Calculated properties

adlayer of atomic F on Al-terminated D023-ZrAl₃(110), 1.47 nm² of surface per periodic cell
functional: rev-vdW-DF2
remark: lies above a mixture of thinner and denser layers in rev-vdW-DF2
work function for an areal density of 4.1 adsorbates per nm²: 4.42 eV
Bader net charge per adsorbed species (mean) at 4.1/nm²: -0.98 e
work function for an areal density of 6.1 adsorbates per nm²: 4.62 eV
Bader net charge per adsorbed species (mean) at 6.1/nm²: -0.98 e